Formula  Symmetry  System  Functional  Remark  Result
Al$_{2}$Ca  Fd$\bar{3}$m, #227  calcium interstitial (Ca$_{\mathrm{i}}$), most stable open-site configuration found, dumbbells excluded  PBEsol + dilute-defect thermodynamics  not checked against measurements  Arrhenius formation energy at 300 °C at exact stoichiometry 4.66 eV; E$_{f}$^eff (300 °C, 0.2 at.% excess Al) 5.55 eV; E$_{f}$^eff (300 °C, 0.2 at.% excess Ca) 3.57 eV
short-circuited Rh(111)/Pca2_1-Hf$_{0.5}$Zr$_{0.5}$O$_{2}$(001)/Rh(111) heterostructure  -  8 cation planes thick, ordered alloy, fcc Rh strained to fit the film, abrupt single-domain model, polarization counted from cubic fluorite, at the interface that the polarization points away from  r2SCAN+rVV10  not checked against measurements; the electrode is strained by up to 5.4%  interfacial separation (outermost film cations to first electrode plane) 3.00 Å; buckling of the first electrode layer 0.21 Å; net charge of the nearer electrode half by Bader partitioning, normalised to interface area 1.60 e/nm²; average Bader charge of the film's outermost O atoms -1.16 e; maximum vertical offset Δz of the film's O from its outermost cations (positive toward the electrode) 1.34 Å